Simulation summary

1. HfO2 (space group Pca21), W on Hf's site, net spin 0 μB at charge +2 and 1 μB at charge +1: HISS (remark: such barriers missed their lab check, and real ones can be far lower) Eb (Marcus), electron capture, q = +2 1.54 eV, ΔEb for hole capture, q = +1 (classical, from potential energy curves along the configuration coordinate) 1.46 eV, nonradiative hole capture barrier in the Marcus approximation, charge state +1 before capture 1.22 eV
2. InP (indium phosphide), antimony incorporated on the indium sublattice, M_tot = 0 μ_B at q = +2, M_tot = 1 μ_B at q = +1: HISS (remark: such barriers missed their lab check, and real ones can be far lower) Eb (Marcus), electron capture, q = +2 0.09 eV, ΔEb for hole capture, q = +1 (classical, from potential energy curves along the configuration coordinate) 0.61 eV, nonradiative hole capture barrier in the Marcus approximation, charge state +1 before capture 0.50 eV
3. GaN (gallium nitride), beryllium-magnesium pair (Be_Ga–Mg_Ga), M_tot = 1 μ_B at q = -1, M_tot = 0 μ_B at q = -2: DD-r2SCAN (remark: the pair isn't bound at some charges; from an extrapolated curve; such barriers missed their lab check, and real ones can be far lower) Eb (Marcus), electron capture, q = -1 1.28 eV, ΔEb for hole capture, q = -2 (classical, from potential energy curves along the configuration coordinate) 0.24 eV, nonradiative hole capture barrier in the Marcus approximation, charge state -2 before capture 0.11 eV
4. Si (silicon), gallium-sulfur pair (Ga_Si–S_Si), M_tot = 0 μ_B at q = +1, M_tot = 1 μ_B at q = 0: DFT (r2SCAN) (remark: such barriers missed their lab check, and real ones can be far lower) Eb (Marcus), electron capture, q = +1 0.09 eV, ΔEb for hole capture, q = 0 (classical, from potential energy curves along the configuration coordinate) 2.15 eV
5. α-alumina, carbon-vacancy pair (C_Al–V_O), M_tot = 1 μ_B at q = +2, M_tot = 0 μ_B at q = +1: HISS (remark: one charge is never the lowest (negative U); a lower electronic state was found; one vibration describes it poorly; such barriers missed their lab check, and real ones can be far lower) Eb (Marcus), electron capture, q = +2 0.67 eV, ΔEb for hole capture, q = +1 (classical, from potential energy curves along the configuration coordinate) 0.12 eV, nonradiative hole capture barrier in the Marcus approximation, charge state +1 before capture 0.01 eV
6. HfZrO4 (space group Pc), Rh on Hf's site, net spin 1 μB at charge -2 and 0 μB at charge -3, in a metastable form at charge -2: DD-r2SCAN (remark: the host also self-traps holes; such barriers missed their lab check, and real ones can be far lower) nonradiative hole capture barrier in the Marcus approximation, charge state -3 before capture 1.78 eV
7. anatase titanium dioxide (space group I4_1/amd), cobalt incorporated on the titanium sublattice, spin-polarized, total moment 3 μB at charge state +2 and 2 μB at charge state +1, not the lowest-energy structure but a metastable one at charge state +1: hybrid DFT (HSE06) (remark: the same atoms are lower as another defect; the spin is unsure; the carrier changes its orbital on the way; such barriers missed their lab check, and real ones can be far lower) Eb (Marcus), electron capture, q = +2 1.37 eV
8. β-Si3N4 (space group P63/m), O on N's site next to interstitial H, on the N site with 3 Si neighbours at a mean 1.74 Å, net spin 0 μB at charge -2 and 1 μB at charge -3, in a metastable form at charge -2: hybrid DFT (HSE06) (remark: it has rearranged away from the named sites; one charge is never the lowest (negative U); the pair isn't bound at some charges; from an extrapolated curve; such barriers missed their lab check, and real ones can be far lower) Eb (Marcus), electron capture, q = -2 0.22 eV
9. bixbyite indium oxide, gallium-vacancy pair (Ga_In–V_In), 6-fold O-coordinated In site (mean distance 2.19 Å) and 6-fold O-coordinated In site (mean distance 2.19 Å), total magnetic moment 2 μB for q = +1 and 1 μB for q = 0: HISS (remark: the same atoms are lower as another defect; the host also self-traps holes; such barriers missed their lab check, and real ones can be far lower) nonradiative hole capture barrier in the Marcus approximation, charge state 0 before capture 0.00 eV
10. baddeleyite (zirconia), barium incorporated on the zirconium sublattice, M_tot = 0 μ_B at q = 0, M_tot = 1 μ_B at q = -1: HISS (remark: a lower electronic state was found; one charge is never the lowest (negative U); the host also self-traps holes; from an extrapolated curve; such barriers missed their lab check, and real ones can be far lower) nonradiative hole capture barrier in the Marcus approximation, charge state -1 before capture 0.11 eV
11. cubic diamond (carbon), substitutional selenium, M_tot = 0 μ_B at q = +2, M_tot = 1 μ_B at q = +1: DFT (r2SCAN) (remark: the carrier changes its orbital on the way; such barriers missed their lab check, and real ones can be far lower) Eb (Marcus), electron capture, q = +2 1.00 eV, ΔEb for hole capture, q = +1 (classical, from potential energy curves along the configuration coordinate) 2.25 eV, nonradiative hole capture barrier in the Marcus approximation, charge state +1 before capture 1.39 eV
12. ZrSiO4 (zirconium silicate) (space group I4_1/amd), zirconium vacancy, M_tot = 2 μ_B at q = +2, M_tot = 1 μ_B at q = +1: DD-r2SCAN (remark: a real capture probably passes through an excited state; such barriers missed their lab check, and real ones can be far lower) nonradiative hole capture barrier in the Marcus approximation, charge state +1 before capture 0.00 eV